Computed values

With RPBE, we obtain for ZrCl3 (space group P63/mcm) a spin moment of Zr of 0.00 μB.